formula  symmetry  theory  remark  volume [Å³/atom]
Mn2SrP2  P-3m1  HSE06  doubtful: it relaxed to a cell whose proportions differ from the given one's by over 8%  22.6